DFT results

[PBEsol] (010)-oriented hafnium oxide surface (C2/m), film thickness 11.8 Å: ionization energy = 6.5 eV